Within r²SCAN, TaRhP [#189] is found to have a ⟨q_Bader⟩(Ta) of 1.46 e, a ⟨q_Bader⟩(Rh) of -0.57 e and a ⟨q_Bader⟩(P) of -0.89 e.
CsTmCdTe3 [#63] was studied in r²SCAN+rVV10, where its electron band mass equals 0.50 m_e.
AgGaAl2 [C2/c] was studied in r²SCAN, where its unscreened Drude plasma frequency ħω_p equals 8.63 eV, its minimum unscreened plasma energy over polarizations equals 8.30 eV, its energy of the lowest-lying plasmon equals 14.36 eV, its plasmonic figure of merit −ε′/ε″ at 633 nm equals 0.99, its fraction of incident sunlight absorbed by an opaque specimen equals 17 % and its visible light transmittance of a 10 nm film equals 12 %.
Ag2PdCr2S6 [C2/m] was studied in HSE06, where its calculated direct band gap equals 1.71 eV.
Within r²SCAN+rVV10, AgMo6Se6 [#12] is found to have a Mo–Se nearest-neighbor distance of 2.59 Å and an Ag–Se nearest-neighbor distance of 2.73 Å.
Y2Pd3Ge4 [#64] was studied in r²SCAN, where its reflectivity at 450 nm equals 49 %, its reflectivity at 550 nm equals 55 %, its reflectivity at 633 nm equals 59 % and its reflectivity at 650 nm equals 59 %.
Rb3Tb3TeS8 [#166] was studied in r²SCAN+rVV10 shifted to the HSE06 gap, where its refractive index perpendicular to the c axis at 589 nm equals 2.84 and its refractive index n_c at 589 nm equals 2.41.
Within r²SCAN+rVV10, HgSnPo [P4/nmm] is found to have an average Bader volume of Hg of 29.5 Å^3, an average Bader volume of Sn of 26.8 Å^3 and an average Bader volume of Po of 37.3 Å^3.